DFT results

Crystal  System  Method  Remark  Thermochemical threshold energy at 0 K [eV]
the gas-phase dissociative electron attachment e⁻ + PCl2(NCO) → PCl(NCO)⁻ + Cl  -  B2GP-PLYP-D3(BJ)//ωB97X-D3(BJ)  not checked against measurements  1.57
gas-phase dissociative ionization e⁻ + TaMeCl4 → TaCl4⁺ + CH3 + 2 e⁻  -  r2SCAN-D4//ωB97X-D3(BJ)  not checked against measurements  9.28
reaction Ti(CF3)Cl3(g) + e⁻ → TiCl3(g) + CF3⁻(g)  -  B2GP-PLYP-D3(BJ)//ωB97X-D3(BJ)  not checked against measurements  0.44
electron-attachment-induced cleavage of vapor-phase HfHCl3 into neutral HfCl3 and the atomic hydrogen anion  -  r2SCAN-D4//ωB97X-D3(BJ)  not checked against measurements  2.48
reaction GeCl2(OH)(g) + e⁻ → GeCl2(g) + OH⁻(g)  -  ωB97M-V//ωB97X-D3(BJ)  not checked against measurements  0.43
the gas-phase ion-pair formation e⁻ + SeH(tBu) → SeH⁻ + tBu⁺ + e⁻  -  ωB97M-V//ωB97X-D3(BJ)  not checked against measurements  7.02
gas-phase ion-pair dissociation e⁻ + SiF2BrI → SiF2I⁺ + Br⁻ + e⁻  -  r2SCAN-D4//ωB97X-D3(BJ)  not checked against measurements  8.86
gas-phase dissociative electron attachment e⁻ + ZnEt(NHtBu) → Zn(NHtBu) + C2H5⁻  -  B2GP-PLYP-D3(BJ)//ωB97X-D3(BJ)  not checked against measurements  3.27
process BBrI2(g) + e⁻ → BI2(g) + Br⁺(g) + 2e⁻  -  r2SCAN-D4//ωB97X-D3(BJ)  not checked against measurements  15.86
reaction MoF4(NH2)(g) + e⁻ → MoF4(g) + NH2⁻(g)  -  r2SCAN-D4//ωB97X-D3(BJ)  not checked against measurements  2.61
the gas-phase dissociative electron attachment e⁻ + Pt(O2CH)2 → Pt(O2CH)⁻ (rearranged) + O2CH  -  B2GP-PLYP-D3(BJ)//ωB97X-D3(BJ)  not checked against measurements  2.41
gas-phase ion-pair formation e⁻ + AlMe2(OtBu) → AlMe2⁺ + OtBu⁻ + e⁻  -  PBE0-D3(BJ)//ωB97X-D3(BJ)  not checked against measurements  9.35
gas-phase dissociative electron attachment e⁻ + Se(SiMe3)F → SeF⁻ + SiMe3  -  PBE0-D3(BJ)//ωB97X-D3(BJ)  not checked against measurements  1.13
RuCl2(NH2)⁺ formation from gas-phase RuCl3(NH2) (e⁻ + RuCl3(NH2) → RuCl2(NH2)⁺ + Cl + 2e⁻)  -  PBE0-D3(BJ)//ωB97X-D3(BJ)  not checked against measurements  11.14
gas-phase dissociative ionization e⁻ + MoCl(PMe3) → MoCl + PMe3⁺ + 2 e⁻  -  B2GP-PLYP-D3(BJ)//ωB97X-D3(BJ)  not checked against measurements  9.47
the gas-phase dissociative ionization e⁻ + HfEt(NMe2)2 → Hf(NMe2)2 + C2H5⁺ + 2 e⁻  -  PBE0-D3(BJ)//ωB97X-D3(BJ)  not checked against measurements  10.95
gas-phase dissociative electron attachment e⁻ + WF5(OtBu) → WF4(OtBu)⁻ + F  -  B2GP-PLYP-D3(BJ)//ωB97X-D3(BJ)  not checked against measurements  3.51
the gas-phase dissociative ionization e⁻ + HfEtCl3 → HfEtCl2 + Cl⁺ + 2 e⁻  -  PBE0-D3(BJ)//ωB97X-D3(BJ)  not checked against measurements  18.37
gas-phase dissociative electron attachment e⁻ + TaCl2(OEt) → TaCl2 + OEt⁻  -  PBE0-D3(BJ)//ωB97X-D3(BJ)  not checked against measurements; a ground state's spin is unsure  3.38
gas-phase dissociative ionization e⁻ + Rh(Me-amd) → Rh + Me-amd⁺ (rearranged) + 2 e⁻  Me-amd: N,N'-dimethylacetamidinato  ωB97M-V//ωB97X-D3(BJ)  not checked against measurements; a ground state's spin is unsure; an atom's spin-orbit lowering may be too small  11.19
gas-phase ion-pair formation e⁻ + IrMe3 → IrMe2⁺ + CH3⁻ + e⁻  -  B2GP-PLYP-D3(BJ)//ωB97X-D3(BJ)  not checked against measurements; includes a large, rough spin-orbit shift  10.67
F-loss channel forming MoF2⁻ in DEA to gaseous MoF3  -  CCSD(T)//ωB97X-D3(BJ)  not checked against measurements; a ground state's spin is unsure  3.99
dissociative (e,2e) reaction of gas-phase RhS yielding Rh⁺ and atomic S  -  r2SCAN-D4//ωB97X-D3(BJ)  not checked against measurements; an atom's spin-orbit lowering may be too small  11.51
process CF2Cl2(g) + e⁻ → CF2Cl(g) + Cl⁺(g) + 2e⁻  -  r2SCAN-D4//ωB97X-D3(BJ)  -  16.34
gas-phase dissociative ionization e⁻ + WCl5(NCMe) → WCl5⁺ + MeCN + 2 e⁻  NCMe: acetonitrile  r2SCAN-D4//ωB97X-D3(BJ)  not checked against measurements  9.19
gas-phase dissociative ionization e⁻ + SnCl2(OMe) → SnCl2 + OCH3⁺ (rearranged) + 2 e⁻  -  B2GP-PLYP-D3(BJ)//ωB97X-D3(BJ)  not checked against measurements  8.45
gas-phase dissociative ionization e⁻ + TaCl3(OiPr) → TaCl2(OiPr) + Cl⁺ + 2 e⁻  -  PBE0-D3(BJ)//ωB97X-D3(BJ)  not checked against measurements  17.34
process Ta(CF3)Cl4(g) + e⁻ → Ta(CF3)Cl3(g) + Cl⁺(g) + 2e⁻  -  B2GP-PLYP-D3(BJ)//ωB97X-D3(BJ)  not checked against measurements  16.72
gas-phase dissociative ionization e⁻ + As(tBu)Cl2 → AsCl2 + tBu⁺ + 2 e⁻  -  CCSD(T)//ωB97X-D3(BJ)  not checked against measurements  9.37
gas-phase dissociative electron attachment e⁻ + PtMe3 → PtMe2 + CH3⁻  -  CCSD(T)//ωB97X-D3(BJ)  not checked against measurements  1.14
electron-attachment-induced cleavage of vapor-phase CHCl2Br into neutral CHCl2 and the atomic bromine anion  -  CCSD(T)//ωB97X-D3(BJ)  not checked against measurements  -0.77
gas-phase ion-pair dissociation e⁻ + MoCl2(CO)2 → MoCl(CO)2⁺ + Cl⁻ + e⁻  -  B2GP-PLYP-D3(BJ)//ωB97X-D3(BJ)  not checked against measurements; a ground state's spin is unsure  8.43